Simulation summary

formula, system, functional, liquid density at 1680 K from ab initio molecular dynamics [g/cc], average atomic diffusion coefficient in the melt at 1680 K from ab initio molecular dynamics [10⁻⁵ cm²/s], AIMD DOS at E_F of the melt at 1680 K [per eV and atom]
MnP-type nickel monosilicide, "temperature: 1680, phases: melt", r2SCAN, 5.36, 3.6, 0.44